DFT results

According to ωB97X-D3(BJ), gaseous Sn(dmamp)⁻ (triplet, rearranged, anion of: (1-dimethylamino-2-methyl-2-propoxo)tin) has a R_Sn–O of 2.096 Å and a R_Sn–N of 5.057 Å. According to B3LYP-D4/C-PCM, the third transition state in the aqueous cleavage of the Sn-O bond of Sn(OH)3-OGa(OH)2(H2O) (a cluster model of an oxide of In, Ga, Zn or Sn, such as IGZO or ITO) by H2O2 (keeping its O-O bond) (3 further explicit waters, etchant at 1 mol/L, a path on which the metal first binds the new group; at this point: 2 H transfers) has a length of the Sn–O bond to the leaving group of 2.420 Å and an abs(ν_imag) of 655 1/cm. At the B3LYP-D4/C-PCM level, the intermediate in the aqueous cleavage of the Sn-O bond of Sn(OH)3-OIn(OH)2(H2O) (a cluster model of an oxide of In, Ga, Zn or Sn, such as IGZO or ITO) by HF with H3O⁺ (3 further explicit waters, etchant at 1 mol/L, its parts already together, a path on which the metal first binds the new group; at this point: with the bond whole and a new group other than water on the metal) shows a length of the Sn–O bond to the leaving group of 2.145 Å, a length of the new Sn-F bond of 2.039 Å and an angle subtended at the central atom by the added group and the leaving group of 86 degrees. According to B3LYP-D4/C-PCM, the first intermediate in the aqueous cleavage of the Sn-O bond of Sn(OH)3-OZn(OH)(H2O)2 (a cluster model of an oxide of In, Ga, Zn or Sn, such as IGZO or ITO) by HF (3 further explicit waters, etchant at 1 mol/L, a path on which the metal first binds the new group; at this point: with the bond whole and a new group other than water on the metal) has a length of the Sn–O bond to the leaving group of 2.124 Å, a length of the new Sn-F bond of 2.047 Å and an angle subtended at the central atom by the added group and the leaving group of 87 degrees. At the B3LYP-D4/C-PCM level, the transition state in the aqueous cleavage of the Sn-O bond of Sn(OH)3-OSn(OH)3 (a cluster model of SnO2) by OH⁻ (no further explicit waters, etchant at 1 mol/L, hydrolysis; at this point: Sn-O breaks) shows a length of the Sn–O bond to the leaving group of 3.217 Å and an abs(ν_imag) of 81 1/cm. According to B3LYP-D4/C-PCM, the first transition state in the aqueous cleavage of the Sn-O bond of Sn(OH)3-OSn(OH)2CH3 (a cluster model of a tin-oxo resist) by H2O2 (keeping its O-O bond) (3 further explicit waters, etchant at 1 mol/L, a path on which the metal first binds the new group; at this point: Sn-O forms) has a length of the Sn–O bond to the leaving group of 2.136 Å, an abs(ν_imag) of 80 1/cm, a length of the forming Sn–O bond of 3.250 Å and a forming bond–leaving group bond angle of 81 degrees. At the B3LYP-D4/C-PCM level, the second transition state in the aqueous cleavage of the Sn-O bond of Sn(OH)3-OSn(OH)3 (a cluster model of SnO2) by HCl (3 further explicit waters, etchant at 1 mol/L, its parts already together, a path on which the metal first binds the new group; at this point: Sn-O breaks) shows a length of the Sn–O bond to the leaving group of 3.124 Å and an abs(ν_imag) of 58 1/cm. According to B3LYP-D4/C-PCM, the intermediate in the aqueous cleavage of the Sn-O bond of Sn(CH3)(OH)2-OSn(OH)2CH3 (a cluster model of a tin-oxo resist) by Cl⁻ (3 further explicit waters, etchant at 1 mol/L, a path on which the metal first binds the new group; at this point: with the bond whole and a new group other than water on the metal) has a length of the Sn–O bond to the leaving group of 2.172 Å, a length of the new Sn-Cl bond of 2.543 Å and an angle subtended at the central atom by the added group and the leaving group of 168 degrees.